r2SCAN run on Ag1 Ba1 Pd1 Sb2 in Cmme, No. 67, Sn_Sb center (4-fold site), substituted fraction x = 1/12 finished: lattice parameter a = 6.769 Å, b = 6.790 Å, cell length c = 11.19 Å, average nearest-neighbor distance at the 4-coordinate dopant site = 2.726 Å, volumetric strain based on volume per atom = -0.081 %
HISS run on La2AsSe in P4/mmm, (110) surface, 12.1 Å film (remark: doubtful) finished: density of states within about 0.2 eV of the Fermi energy = 0.248 states/eV per atom
BEEF-vdW run on Ir4 Ni1 Ru4 in I4/mmm, No. 139 finished: density of states within about 0.2 eV of the Fermi energy = 0.895 states/eV per atom
PBEsol run on Al3 As1 N2 in P6_3mc, No. 186, V_Al^0 center (next to 1 N), relative to the pure elements, supercell of 48 atoms finished: defect formation energy = -1.6 eV
r²SCAN+D3(BJ)-ATM run on (010) Pd5 Rh1 surface in Cmmm, No. 65, d_slab = 11.6 Å finished: surface energy γ = 2.0 J m⁻²
HSE06 run on Ga1 Ni2 Sc3 in P4/mmm, No. 123, Cu_Ni center, substituted fraction x = 1/8 finished: substitutional energy = 0.4 eV
PBEsol run on zinc-blende MgSe in F-43m, Ge substituting for Mg, 1 in 27 finished: substitutional energy = 2.8 eV
BEEF-vdW run on L10 AuCu in P4/mmm, W substituting for Cu, 1 in 16 finished: density of states within about 0.4 eV of the Fermi energy = 0.382 states/eV per atom
MACE-MPA-0 (machine-learned potential) run on Fe5Si in P-3m1 finished: polycrystalline shear modulus in the Voigt-Reuss-Hill approximation = 86.07 GPa, Young's modulus E in the Hill approximation = 224.4 GPa, C11 = 340.5 GPa, C12 = 139.3 GPa, C13 = 103.2 GPa, C33 = 343.9 GPa
r2SCAN run on Ag1 Al3 Cu4 in Pmma, No. 51, Au_Ag center, substituted fraction x = 1/4 finished: lattice parameter a = 8.538 Å, b = 5.523 Å, cell length c = 4.513 Å, average nearest-neighbor distance at the 12-coordinate dopant site = 2.699 Å, volumetric strain based on volume per atom = 0.024 %
PET-OMAD-S (machine-learned potential) run on Ag1 As1 Se1 in Pnma, No. 62 finished: volume per atom = 25 A^3/atom
HSE06 run on (010) As4 La5 P1 surface in Immm, No. 71, d_slab = 6.1 Å finished: calculated electronic band gap = 0.4 eV